Compound  System  Functional  Remark  Shortest bond length Sn-Ru (to the surface) [Å]  Longest bond length Sn-Ru (to the surface) [Å]  Height above the adsorbate-free surface's top heavy atom [Å]
uncovered (0001) face of ruthenium  Sn atom (bonded to 3 Ru of the surface) of reacted SnCl4 (split into Sn (on Ru) and 4 × Cl (on Ru)), coverage 0.99 per nm²  r2SCAN+rVV10  other products may be lower  2.64  3.14  2.2